Calculated properties

DFT-HSE06 predicts that a regular near-interface Ge-Ge bond in GeO2/Ge(001) after H addition (model 2) (at a depth of 0.0 Å in the Ge from interface 1) (remark: one site in one model; this method missed its lab check) has an isotropic 73Ge hyperfine splitting constant of the atom bearing the most spin density, in the 0 charge state of -295.0 MHz.